Ir(cod)(Cp)* + O* → Ir(cyclo[CH2CH2CHCHCH2CHCHCH])(Cp)* + OH* on Ir(100) (cod: 1,5-cyclooctadiene) was studied in r2SCAN+rVV10//rev-vdW-DF2 (remark: the same calculation in rev-vdW-DF2 missed its lab check), where its activation barrier from the separately adsorbed reactants equals 1.64 eV.
wurtzite AlN doped with 33.3% Y on the cation sites ((0001) film, in-plane biaxial strain -2%, a single quasi-random Al32Y16N48 configuration, best (lowest) unconstrained path found for reversing P in 48 f.u.) was studied in r2SCAN+rVV10 (remark: not checked against measurements), where its switching barrier equals 26.2 meV per formula unit.
Within rev-vdW-DF2, the band of the Si-O stretch of O bonded to Hf and Si (one mode per cell) at the reacting site after the step HfCl4 → HfCl3* + Cl* on bare α-quartz SiO2(0001), closed by siloxane bridges (1.4 nm² cell) (remark: the product may have lower forms) is found to have a mean length of the stretching bonds of 1.619 Å.
Within rev-vdW-DF2//r2SCAN+rVV10, the removal of one surface atom as MoBr5(g) on molybdenum (100) surface, bare before adsorption, with 10.1 × 10¹⁴ Br atoms/cm² adsorbed (cell area 0.79 nm²) (remark: not checked against measurements; an upper bound; r2SCAN+rVV10's magnetism here may be an artefact) is found to have a removal energy (at the easiest site found, with any ligands taken from the surface) of 7.45 eV.
Within DFT (r2SCAN), an O atom (neighbours Ga at 1.90 Å (which has 4 O), Zn at 1.95 Å (5 O), Zn at 1.96 Å (4 O); 2.51 Å from the defect) at interstitial H (charge -1; as H on metal; nearest metals Zn at 1.6 Å, Ga at 1.8 Å, Zn at 2.4 Å, Ga at 3.0 Å and Zn at 3.1 Å) in amorphous Ga-Zn oxide (Ga:Zn = 1:1) (remark: not checked against measurements; a learned potential made the glass; usually not the lowest form at this charge; without the cell's charged background, about 0.2 eV higher per unit of positive charge; with the core hole its sign may differ) is found to have an initial-state O 1s binding-energy shift (relative to its element's mean in the defect-free film) of -0.56 eV and an initial-state O 1s binding-energy shift (relative to the same atom without the defect) of -0.78 eV.
A magnesium substitutional on silicon (Mg_{Si}) in β-SiC (3C polytype, charge -1, spin 1/2, about C3v symmetry, nucleus: Si with 4 C at 1.86 to 1.89 Å, 1.86 Å from the atom with the most spin, mean of 3 alike) was studied in DD-PBE0 on HSE06 geometries, where its net spin on the atom (in its Voronoi cell) equals 0.004 electrons.
The reaction H(surface) + HBr(g) → Br(surface) + H2(g) on Ge(110):H (one H per top Ge atom) after 0.7 nm⁻² of the H is displaced by Br (cell area 1.36 nm²) was studied in RPBE//r2SCAN+rVV10 (remark: r2SCAN+rVV10 missed its lab check on metals), where its mean reaction energy (from zero up to this coverage) equals -0.63 eV.
Within r2SCAN molecular dynamics, one impact of a neutral 25 eV Kr atom on bare Cu(111) (incident along the normal, on a line that passes 0.71 Å from Cu at the top and 1.90 Å from Cu at the top, slab at 0 K, depths below the host's highest atom, negative above it) (remark: one trajectory, not a mean) is found to have a kinetic energy of the slab (at 397.5 fs) of 4.61 eV.
The bound Cl–vacancy pair, with the vacancy on the Ti site, in Al1 N1 Ti2 (P63/mmc) (3-fold Ti-coordinated Cl, one Al transferred from the Al to the Ti sublattice, relative to the defect-free host, Cl supplied by HCl with H2 as by-product, Ti at its elemental chemical potential) was studied in r2SCAN+rVV10 on rescaled r2SCAN geometries (remark: not checked against measurements), where its solution energy (without zero-point energy) equals 3.88 eV and its solution energy (with zero-point energy from r2SCAN) equals 3.88 eV.
Within DFT-PBEsol, diffusion of the pair of substitutional Mg and a vacancy on Cu sites along the (211) twin boundary in θ-CuAl2 (remark: not checked against measurements; the defect's lowest form includes an antisite, and might come apart; a path might leave an antisite behind; a lower path may exist) is found to have a migration barrier (along [01-1]) of 1.85 eV, a migration barrier (in the plane, perpendicular to [01-1]) of 1.85 eV, a migration barrier in the easiest direction minus the bulk's of 0.85 eV and a migration barrier in the easiest direction minus the bulk's, plus the segregation energy of -0.07 eV.
Within HSE06 on r2SCAN geometries, a Zn atom (bonded to 3 O; to 4 O without the defect; 2.88 Å from the defect) at an O vacancy (charge +2; the missing O was bonded to 1 In and 3 Zn; nearest metals Zn at 2.2 Å, In at 2.3 Å, Zn at 2.3 Å, Zn at 2.9 Å and Zn at 3.7 Å) in amorphous 5:1:6 indium-gallium-zinc oxide (remark: such values missed their lab check; a learned potential made the glass; includes a lasting rearrangement of the glass) is found to have a quadrupole coupling C_Q of ⁶⁷Zn of 56.1 MHz.
A platinum substitutional on aluminum (Pt_{Al}) in alpha-Al2O3 (R-3c) (charge +2, spin 1/2, about C1 symmetry, nucleus: O with 3 Al at 1.92 to 2.11 Å and 1 Pt at 1.95 Å, 1.95 Å from the atom with the most spin) was studied in hybrid DFT (HSE06), where its principal ¹⁷O hyperfine value (smallest in size) equals 4.61 MHz, its principal ¹⁷O hyperfine value (middle in size) equals 7.77 MHz, its principal ¹⁷O hyperfine value (largest in size) equals -19.8 MHz and its core-polarization part of the isotropic ¹⁷O hyperfine coupling equals 5.32 MHz.
Within PBEsol on HSE06 geometries, an oxygen–silicon defect pair (O_{P}–Si_{In}) in In1 P1 (charge +1, spin 1/2, about Cs symmetry, nucleus: In with 1 O at 2.27 Å and 3 P at 2.55 to 2.65 Å, 4.02 Å from the atom with the most spin) (remark: this charge is never the stable one; the isotropic part lacks core polarization) is found to have an isotropic ¹¹⁵In hyperfine coupling a of 164 MHz and an axial ¹¹⁵In hyperfine coupling b (A∥ = a + 2b) of 12.1 MHz.
Ir on In's site in bixbyite In2O3 (Ia-3) (charge +2, spin 1, on the In site with 6 O at a mean 2.18 Å, about Ci symmetry, nucleus: O with 1 Ir at 2.01 Å and 3 In at 2.23 to 2.28 Å, 2.01 Å from the atom with the most spin, mean of 2 alike) was studied in PBEsol on HSE06 geometries, where its isotropic ¹⁷O hyperfine coupling a equals -0.78 MHz, its axial ¹⁷O hyperfine coupling b (A∥ = a + 2b) equals -3.59 MHz, its quadrupole coupling eQVzz/h of ¹⁷O equals -4.53 MHz and its net spin on the atom (in its Voronoi cell) equals 0.045 electrons.
The recoil ejection of HfCl from the surface of rearranged form of bare monoclinic HfO2(001), then modified (added HCl: 0.9 per nm²) (collective outward surface-normal recoil of 18.75 eV on HfCl with its co-shared ligands, 5 Hf-O and 1 Cl-Hf substrate bonds, Hf 1.97 Å below the highest atom, 1.06 nm² cell, 0 K, one trajectory, ejecta = kicked atoms and ligands that came along, less those that separated) was studied in r2SCAN molecular dynamics, where its magnetic moment within the departing fragment's atomic spheres (at 112.3 fs) equals 0.00 μB, its magnetic moment within the departing fragment's atomic spheres (at 137.8 fs) equals 0.00 μB, its magnetic moment within the departing fragment's atomic spheres (at 166.3 fs) equals 0.00 μB, its magnetic moment within the departing fragment's atomic spheres (at 200.8 fs) equals 0.00 μB and its magnetic moment within the departing fragment's atomic spheres (at 239.8 fs) equals 0.00 μB.
Within LDA on r2SCAN+rVV10 geometries, a shorted capacitor of polar (Pca21) Hf0.5Zr0.5O2 (001) between Mo(110) electrodes (8 cation planes thick, ordered alloy, bcc Mo strained to fit the film, single domain, polarization counted from cubic fluorite, with Ge in place of all the outermost cations at its top interface, polarized toward the top interface) (remark: not checked against measurements; an interface reacted) is found to have an out-of-plane electric field in the film (negative if it opposes the polarization) of -2.1 MV/cm.
Within rev-vdW-DF2, the elementary reaction SiCl4* → SiCl3* + Cl* on the Si-terminated (111) surface of C54-phase TiSi2 at a preadsorbed I coverage of 5.9 nm⁻² (A = 1.36 nm²) (remark: the layer has a lower arrangement that the search missed; the barrier may be too high, as the path starts above the reactants' lowest state; the layer rearranges into a higher form than its reference, and a lower one may exist; DFT didn't follow the whole path) is found to have a Si-Cl distance in the transition state (breaking bond) of 2.43 Å, a magnitude of the transition state's imaginary frequency (rigid slab) of 81 cm-1, a net Bader charge on the adsorbate in the transition state of -0.59 e and a zero-point correction to the forward barrier of -0.03 eV.
Within ωB97M-V/C-PCM//B3LYP-D4, the reaction of the F⁻ anion with Si(OH)2F–OSiH3 (model compound for SiO2) that cleaves the Si–O linkage in water (cluster-continuum, 1 added explicit waters, etchant at 1 M, addition–elimination via an adduct) (remark: this method missed its lab check; with so few waters the separated reactants lie too high, so the etchant seems too reactive) is found to have a Gibbs energy of the reactant complex relative to the separated reactants (25 °C) of -28.8 kJ/mol, a Gibbs energy of the first transition state relative to the separated reactants (Si-F forms, 25 °C) of -11.5 kJ/mol, a Gibbs energy of the intermediate relative to the separated reactants (adduct, 25 °C) of -39.0 kJ/mol, a Gibbs energy of the second transition state relative to the separated reactants (Si-O breaks and H transfer, 25 °C) of 19.0 kJ/mol and a Gibbs energy of the product complex relative to the separated reactants (25 °C) of -29.7 kJ/mol.
interstitial H near the SiO2/Si0.75Ge0.25(110) interface, with the Si0.75Ge0.25 strained to Si (0.4 Å deep in the amorphous SiO2 measured from interface #1, number of Si bonds 1 for charge +1 e and 1 for charge -1 e) was studied in DFT (r2SCAN) (remark: one site in one model; one charge is only metastable; the same calculation in HSE06 missed its lab check), where its transition level above valence band of Si0.75Ge0.25 (+1/0) equals 0.72 eV.
Within hybrid DFT (HSE06), a copper substitutional on lanthanum (Cu_{La}) in A-La2O3 (charge -1, spin 1/2, about Cs symmetry, nucleus: La with 7 O at 2.33 to 2.95 Å, 4.01 Å from the atom with the most spin) is found to have a net spin on the atom (in its Voronoi cell) of 0.003 electrons, a net p spin on the atom (in its PAW sphere) of 0.001 electrons and a net d spin on the atom (in its PAW sphere) of 0.001 electrons.
the reaction Ni(CH2CHCH2)Cp(g) + 4 SiH2I2(g) → NiSi2(s) + CpH(g) + 2 SiI4(g) + 3/2 C2H2(g) + 9/2 H2(g) was studied in r2SCAN+rVV10//rev-vdW-DF2 (remark: this method missed its lab check, putting depositions too far uphill), where its electronic reaction energy equals 1.89 eV, its reaction free energy with each gas at 1 bar (200 °C) equals -0.49 eV, its reaction free energy with each gas at 1 bar (300 °C) equals -0.92 eV and its reaction free energy with each gas at 1 bar (400 °C) equals -1.35 eV.
Within DD-r2SCAN, Ca on Al's site next to S on N's site in wurtzite AlN (P63mc) (in its lowest form at each charge) (remark: the pair may not be bound; not checked against measurements) is found to have a lowest principal value of the elastic dipole (positive if it expands the crystal) (charge +2, Fermi level at the valence band top) of 29.2 eV, a middle principal value of the elastic dipole (positive if it expands the crystal) (charge +2, Fermi level at the valence band top) of 29.5 eV and a highest principal value of the elastic dipole (positive if it expands the crystal) (charge +2, Fermi level at the valence band top) of 40.1 eV.
An O atom (neighbours Ga at 1.91 Å (which has 4 O), In at 2.13 Å (3 O), In at 2.20 Å (5 O); 2.96 Å from the defect) at an O vacancy holding one H (charge 0; as H on metal; the missing O was bonded to 3 In and 1 Zn; nearest metals Zn at 1.8 Å, In at 2.2 Å, In at 2.4 Å, In at 2.4 Å and Ga at 3.7 Å) in amorphous InGaZnO4 was studied in HSE06 on r2SCAN geometries (remark: not checked against measurements; a learned potential made the glass; it may ionize in a larger cell; this form is never the stable one in HSE06), where its isotropic ¹⁷O hyperfine coupling equals -52.9 MHz, its principal ¹⁷O hyperfine value (smallest in size) equals -37.7 MHz, its principal ¹⁷O hyperfine value (middle in size) equals -38.1 MHz and its principal ¹⁷O hyperfine value (largest in size) equals -82.8 MHz.
AlSb (F-43m) with Be on 6.25% of the Al sites (1.1×10²¹ cm⁻³) (periodic array of neutral dopants, at the undoped r2SCAN+rVV10 lattice) was studied in DFT (r2SCAN) (remark: not checked against measurements), where its change from spin-orbit coupling in the Fermi level's depth in the band (undoped host with as many holes in rigid bands) equals 0.159 eV.
the rupture of the B–O bond of B(OH)2-OSi(OH)3 (a molecular model of borosilicate glass) by the OH⁻ anion in water (extra explicit waters: 2, etchant: 1 M, mechanism: associative) was studied in ωB97M-V/SMD//B3LYP-D4 (remark: this method missed its lab check), where its gas-phase electronic part of the Gibbs energy barrier at 25 °C equals 66.6 kJ/mol, its continuum solvation part of the Gibbs energy barrier at 25 °C equals -17.2 kJ/mol, its zero-point part of the Gibbs energy barrier at 25 °C equals -1.6 kJ/mol, its thermal enthalpy part of the Gibbs energy barrier at 25 °C equals -1.0 kJ/mol and its entropic (-TΔS) part of the Gibbs energy barrier at 25 °C equals 2.0 kJ/mol.
interstitial Si near the interface of SiO2 on Si(001) (model 3) (4.2 Å into the amorphous SiO2 from interface 1, bonded to 4 O at charge +2, bonded to 3 O + 1 Si at charge 0, Fermi level at the VBM of Si, against Si) was studied in hybrid DFT (HSE06) (remark: one site in one model; the defect moves or rebonds away from this site; not checked against measurements), where its formation energy (charge +2) equals 3.82 eV, its formation energy (charge +1) equals 3.09 eV and its formation energy (charge 0) equals 3.18 eV.
Within DFT (r2SCAN), a zinc–zinc defect pair (Zn_{Ga}–Zn_{Ga}) in monoclinic Ga2O3 (energetically preferred configuration in each charge state) (remark: not checked against measurements) is found to have a relaxation volume (charge 0) of 8.4 Å³, a slope of the formation energy with tensile biaxial strain in the (001) plane (charge 0) of -206 meV/% and a slope of the formation energy with tensile strain under uniaxial stress along [100] (charge 0) of -118 meV/%.
Within hybrid DFT (HSE06), a gallium–niobium defect pair (Ga_{Sn}–Nb_{Sn}) in rutile SnO2 (P42/mnm) (charge +1, spin 1/2, about Cs symmetry, nucleus: Nb with 6 O at 1.86 to 2.09 Å, part of the defect, 4.81 Å from the atom with the most spin) is found to have a net spin on the atom (in its Voronoi cell) of 0.000 electrons.
Within HSE06 on r2SCAN geometries, an H atom (neighbours Ga at 1.58 Å (which has 3 O), Zn at 2.02 Å (3 O), Zn at 2.15 Å (4 O); nearest O at 2.37 and 2.72 Å) at an O vacancy holding one H (charge -1; as H on metal; the missing O was bonded to 1 Ga and 3 Zn; nearest metals Ga at 1.8 Å, Zn at 2.0 Å, Zn at 2.0 Å, Zn at 2.6 Å and In at 3.3 Å) in amorphous 1:3:6 indium-gallium-zinc oxide (remark: such values missed their lab check, which had only other elements; a learned potential made the glass; it may ionize in a larger cell; metals trap two of the electrons, and in HSE06 such forms are almost never as stable as charge +1) is found to have a quadrupole coupling C_Q of ²H of 0.072 MHz and a field-gradient asymmetry η of 0.30.
An ordered monolayer of the alkyne C14H26 (R-C≡CH → RCC* + ½ H2, R = dodecyl) on bare NiAl(110) (3.46 molecules per nm², 2 per cell) was studied in r2SCAN+rVV10 on rev-vdW-DF2 geometries (remark: this kind of calculation missed its lab check; such changes were mostly too negative), where its change in work function on coating equals -1.50 eV.
Within harmonic transition-state theory on optB88-vdW//rev-vdW-DF2, the reaction Zr(CH3)Cp2* → ZrCp2* + CH3* on Si-terminated ZrSi2(021) (axes c < a < b) (remark: the same calculation in rev-vdW-DF2 missed its lab check on barriers) is found to have a log10 of the forward rate constant in s⁻¹ (200 °C) of 6.9, a log10 of the forward rate constant in s⁻¹ (300 °C) of 8.0, a log10 of the forward rate constant in s⁻¹ (400 °C) of 8.7 and a log10 of the backward rate constant in s⁻¹ (300 °C, per site at unit coverages) of -2.1.
Au migration by the interstitial mechanism in NbB2 (P6/mmm) was studied in PBEsol on r2SCAN geometries (remark: not checked against measurements; a lower path may be missing), where its migration barrier (within the (001) plane) equals 4.01 eV, its upper bound on the migration barrier (in all three dimensions) equals 4.55 eV, its solution energy at the highest saddle (against bulk Au) equals 13.05 eV and its migration barrier as a true interstitial, never resting on a host atom's site equals 0.08 eV.